According to PBE+D3(BJ), monoclinic Mo4S7Se (Pm) (-4.5% equibiaxial strain in (001), other strain components zero) has an average nearest-neighbor distance ⟨d_NN⟩ of 2.380 angstrom, a shortest Se nearest-neighbour distance of 2.497 angstrom and a d_max from Se to its first coordination shell of 2.497 angstrom.
At the GGA-PBEsol level, monoclinic Rb2TaNbO6 (Pm) shows a density of 6.776 g/cm³, an average nearest-neighbor distance ⟨d_NN⟩ of 2.102 angstrom, a lattice constant a of 4.064 angstrom, a lattice constant b of 4.006 angstrom, a lattice parameter c of 8.142 angstrom and a β (conventional cell) of 90.13 °.
According to revPBE, tetragonal Ba3ZrTi2O9 (P4/mmm) (remark: doubtful) has a directionally averaged hole effective mass (harmonic mean) of 1.275 m_0.
According to LDA, AlTaO4 (I-4m2) has a bulk modulus B_0 of 201 GPa.
According to GGA-PBE, orthorhombic ScInS2Te (Imm2) has a Debye temperature Θ_D from the average sound velocity of 122.4 K.
According to GGA-PBEsol, NbP (I41md) (+1.6% biaxial strain in the (001) plane) has a min. optical phonon freq. at Γ (imag. as negative) of 177.0 1/cm.
According to r²SCAN, orthorhombic SnPbSi4Ge6 (C222) (remark: doubtful: it includes the strain energy of another functional's geometry) has a formation energy from the elements of 0.13 eV per atom.
At the GGA-PBE level, 312 MAX phase Ti3C2Ge ((0001) plane strained biaxially by -1.2%) shows an average DOS within approximately ±0.4 eV of the Fermi level of 0.320 states/eV per atom, a ΔE vs. the undeformed cell of 4.643 meV/atom and a mean in-plane stress σ_∥ (positive = tensile) of -4.960 GPa.
According to Stillinger-Weber (force field), Zn2SSe (P-4m2) (+1.2% uniaxial strain along [001]) has a cell volume per atom of 21.5 Å^3/atom.
According to revPBE, tetragonal La2TiScO6 (P4/mmm) has an average DOS within approximately ±0.2 eV of the Fermi level of 0.446 states/eV per atom.
According to rev-vdW-DF2, trigonal GeV2C2Sn (P3m1) has a formation energy from the elements of 0.29 eV per atom.
At the PBE0@PBE level, trigonal LiCaInF6 (P-31c) (fixed LiCaGaF6 cell) shows a computed E_g of 8.73 eV.